Simulation summary

With B3LYP-D4/C-PCM, we obtain for the SiF3–OGe(OH)3 molecule in water (before the bond indicated by the dash is attacked) a Si–O(leaving group) distance of 1.580 Å.

With B3LYP-D4/C-PCM, we obtain for the first intermediate in the aqueous cleavage of the Si-O bond of SiF3-OSi(NH2)3 (a cluster model of silicon oxynitride) by acid hydrolysis with H3O⁺ (3 further explicit waters, etchant at 1 mol/L, associative path; at this point: adduct) a Si–O(leaving group) distance of 1.634 Å.

Calculations on the third transition state in the aqueous cleavage of the Si-O bond of Si(OH)3-OSi(OH)3 (a cluster model of SiO2) by HF with HCl (3 further explicit waters, etchant at 1 mol/L, its parts already together, associative path; at this point: Si-O breaks) with B3LYP-D4/C-PCM yield a Si–O(leaving group) distance of 2.271 Å and an unsigned wavenumber of the imaginary mode of 130 cm-1.

With B3LYP-D4/C-PCM, we obtain for the intermediate in the aqueous cleavage of the Si-O bond of Si(OH)3-OSO2OH (a cluster model of SiO2 in sulfuric acid) by acid hydrolysis with H3O⁺ (3 further explicit waters, etchant at 1 mol/L, associative path; at this point: adduct) a Si–O(leaving group) distance of 1.745 Å.

Calculations on the third intermediate in the aqueous cleavage of the Si-O bond of Si(NH2)(OH)2-OSiH3 (a cluster model of silicon oxynitride) by HF (3 further explicit waters, etchant at 1 mol/L, associative path; at this point: adduct) with B3LYP-D4/C-PCM yield a Si–O(leaving group) distance of 1.954 Å, a new Si–F bond length of 1.723 Å and a bond angle between the newly attached and departing groups of 88 °.

With B3LYP-D4/C-PCM, we obtain for the second intermediate in the aqueous cleavage of the Si-O bond of Si(OH)3-OAs(OH)2 (a cluster model of arsenic-doped oxide) by HF2⁻ (3 further explicit waters, etchant at 1 mol/L, associative path; at this point: adduct) a Si–O(leaving group) distance of 1.956 Å, a new Si–F bond length of 1.695 Å and a bond angle between the newly attached and departing groups of 177 °.

Calculations on the entrance-channel complex of the gas-phase CH3C(O)OH + c-(OSiH2OSiH2) → CH3C(O)OSiH2OSiH2OH reaction (singlet; second reactant: a molecular model of a siloxane ring of two Si; surface modeled: silica) with ωB97X-D3(BJ) yield a Si-O internuclear distance for the bond formed in going from reactants to products of 2.21 Å and a Mayer bond order of the new Si–O bond made by the reaction of 0.32.

With B3LYP-D4/C-PCM, we obtain for the second transition state in the aqueous cleavage of the Si-O bond of Si(OH)3-OZr(OH)3 (a cluster model of a silicate of Zr) by water (helped by H3PO4) (3 further explicit waters, etchant at 1 mol/L, associative path; at this point: H transfer) a Si–O(leaving group) distance of 1.709 Å and an unsigned wavenumber of the imaginary mode of 627 cm-1.

With B3LYP-D4/C-PCM, we obtain for the second transition state in the aqueous cleavage of the Si-O bond of Si(CH3)(OH)2-OSiH3 (a cluster model of a low-k organosilicate) by H3PO4 with H3O⁺ (3 further explicit waters, etchant at 1 mol/L, its parts already together, associative path; at this point: Si-O breaks and H transfer) a Si–O(leaving group) distance of 1.925 Å and an unsigned wavenumber of the imaginary mode of 624 cm-1.

Calculations on the first intermediate in the aqueous cleavage of the Si-O bond of Si(CH=CH2)(OH)2-OSiH3 (a cluster model of a low-k film or a silane's monolayer) by HF with H3O⁺ (3 further explicit waters, etchant at 1 mol/L, its parts already together, associative path; at this point: adduct) with B3LYP-D4/C-PCM yield a Si–O(leaving group) distance of 1.784 Å, a new Si–F bond length of 1.741 Å and a bond angle between the newly attached and departing groups of 172 °.

With B3LYP-D4/C-PCM, we obtain for the first transition state in the aqueous cleavage of the Si-O bond of Si(NH2)(OH)2-OSiH3 (a cluster model of silicon oxynitride) by HF2⁻ (3 further explicit waters, etchant at 1 mol/L, associative path; at this point: Si-F forms) a Si–O(leaving group) distance of 1.640 Å, an unsigned wavenumber of the imaginary mode of 176 cm-1, a silicon–fluorine separation along the forming bond of 2.312 Å and an angle between the incoming and leaving groups at the reaction center of 172 °.

With B3LYP-D4/C-PCM, we obtain for the intermediate in the aqueous cleavage of the Si-O bond of Si(OH)-O at a corner of the cube Si8O12, whose other corners bear H (a cluster model of SiO2) by OH⁻ (3 further explicit waters, etchant at 1 mol/L, associative path; at this point: adduct) a Si–O(leaving group) distance of 1.765 Å.

With B3LYP-D4/C-PCM, we obtain for the second transition state in the aqueous cleavage of the Si-O bond of Si(OH)3-OSi(OH)3 (a cluster model of SiO2) by HF with HCl (3 further explicit waters, etchant at 1 mol/L, its parts already together, associative path; at this point: H transfer) a Si–O(leaving group) distance of 1.817 Å and an unsigned wavenumber of the imaginary mode of 182 cm-1.

With B3LYP-D4/C-PCM, we obtain for the first intermediate in the aqueous cleavage of the Si-O bond of Si(OSiH3)(OH)2-OSiH3 (a cluster model of SiO2) by HF (6 further explicit waters, etchant at 1 mol/L, associative path; at this point: adduct) a Si–O(leaving group) distance of 1.778 Å, a new Si–F bond length of 1.725 Å and a bond angle between the newly attached and departing groups of 178 °.

Calculations on the second intermediate in the aqueous cleavage of the Si-O bond of Si(CH2SiH3)(OH)2-OSiH3 (a cluster model of a low-k film or a silane's monolayer) by HF2⁻ (3 further explicit waters, etchant at 1 mol/L, associative path; at this point: adduct) with B3LYP-D4/C-PCM yield a Si–O(leaving group) distance of 1.766 Å, a new Si–F bond length of 1.817 Å and a bond angle between the newly attached and departing groups of 176 °.

With B3LYP-D4/C-PCM, we obtain for the third transition state in the aqueous cleavage of the Si-O bond of Si(NH2)3-OSiH3 (a cluster model of silicon oxynitride) by acid hydrolysis with H3O⁺ (3 further explicit waters, etchant at 1 mol/L, associative path; at this point: Si-O forms and 2 H transfers) a Si–O(leaving group) distance of 1.704 Å, an unsigned wavenumber of the imaginary mode of 1057 cm-1, a silicon–oxygen separation along the forming bond of 1.977 Å and an angle between the incoming and leaving groups at the reaction center of 179 °.

With B3LYP-D4/C-PCM, we obtain for the first transition state in the aqueous cleavage of the Si-O bond of Si(CH3)(OH)2-OSi(OH)3 (a cluster model of a low-k organosilicate) by HF with H3O⁺ (3 further explicit waters, etchant at 1 mol/L, its parts already together, associative path; at this point: Si-F forms and 2 H transfers) a Si–O(leaving group) distance of 1.636 Å, an unsigned wavenumber of the imaginary mode of 239 cm-1, a silicon–fluorine separation along the forming bond of 2.190 Å and an angle between the incoming and leaving groups at the reaction center of 85 °.

With B3LYP-D4/C-PCM, we obtain for the third transition state in the aqueous cleavage of the Si-O bond of Si(OSiH3)2(CH3)-OSiH3 (a cluster model of a low-k organosilicate) by water (helped by H2PO4⁻) (3 further explicit waters, etchant at 1 mol/L, associative path; at this point: Si-O breaks and H transfer) a Si–O(leaving group) distance of 2.008 Å and an unsigned wavenumber of the imaginary mode of 645 cm-1.

Calculations on the first transition state (TS1) along the pathway by which H3PO4 breaks the Si–O bond of Si(OH)F2-OSiH3 (a cluster representing SiO2) in water (3 further explicit waters, etchant at 1 mol/L, associative path; at this point: Si-O forms) with B3LYP-D4/C-PCM yield a Si–O(leaving group) distance of 1.617 Å, an unsigned wavenumber of the imaginary mode of 146 cm-1, a silicon–oxygen separation along the forming bond of 2.228 Å and an angle between the incoming and leaving groups at the reaction center of 85 °.

With B3LYP-D4/C-PCM, we obtain for the third activated complex of the reaction in which an aqueous H2F3⁻ ion breaks the silicon–oxygen bond of the SiO2 model compound Si(OH)F2-OSiH3 (3 further explicit waters, etchant at 1 mol/L, associative path; at this point: Si-F forms and H transfer) a Si–O(leaving group) distance of 1.647 Å, an unsigned wavenumber of the imaginary mode of 52 cm-1, a silicon–fluorine separation along the forming bond of 2.872 Å and an angle between the incoming and leaving groups at the reaction center of 179 °.

Calculations on the intermediate in the aqueous cleavage of the Si-O bond of Si(OSiH3)2(NH2)-OSiH3 (a cluster model of silicon oxynitride) by OH⁻ (3 further explicit waters, etchant at 1 mol/L, associative path; at this point: adduct) with B3LYP-D4/C-PCM yield a Si–O(leaving group) distance of 1.802 Å.

Calculations on the second transition state in the aqueous cleavage of the Si-O bond of Si(CH3)3-OSi(OH)3 (a cluster model of a silylated oxide or low-k film) by water (helped by ethylenediamine) (3 further explicit waters, etchant at 1 mol/L, associative path; at this point: Si-O breaks) with B3LYP-D4/C-PCM yield a Si–O(leaving group) distance of 2.291 Å and an unsigned wavenumber of the imaginary mode of 78 cm-1.

With B3LYP-D4/C-PCM, we obtain for the first intermediate in the aqueous cleavage of the Si-O bond of Si(OPO(OH)2)(OSiH3)2-OSiH3 (a cluster model of SiO2) by HF2⁻ (3 further explicit waters, etchant at 1 mol/L, associative path; at this point: adduct) a Si–O(leaving group) distance of 1.755 Å, a new Si–F bond length of 1.741 Å and a bond angle between the newly attached and departing groups of 178 °.

Calculations on the second intermediate in the aqueous cleavage of the Si-O bond of Si(OH)3-OAl(OH)3⁻ (a cluster model of a silicate of Al) by HF (3 further explicit waters, etchant at 1 mol/L, associative path; at this point: adduct) with B3LYP-D4/C-PCM yield a Si–O(leaving group) distance of 1.840 Å, a new Si–F bond length of 1.725 Å and a bond angle between the newly attached and departing groups of 177 °.